First-principles data

- SrMgPaN<sub>3</sub> (strontium magnesium protactinium nitride) [P2<sub>1</sub>/m]: r²SCAN E_above_hull 69 meV/atom, cohesion energy 5.43 eV/atom, density ρ 6.33 g/cc, SOC-corrected formation energy -1.408 eV/atom
- intermetallic Pd<sub>3</sub>PtAu<sub>6</sub> [P2<sub>1</sub>/m]: r²SCAN Pd-4d N(E<sub>F</sub>) per eV per Pd atom 0.40, Pt-5d N(E<sub>F</sub>) per eV per Pt atom 0.74, Au-5d N(E<sub>F</sub>) per eV per Au atom 0.13